Computed values

Calculations on BaAlBSnO6 (R3) with vdW-DF2 yield an ω_max(Γ) of the simulation cell of 1023 cm^-1.
With DFT (r2SCAN), we obtain for Mg2Zn2S3Te (P3m1) (at 4 GPa) a min. optical phonon freq. at Γ (imag. as negative) of 33.63 cm^-1.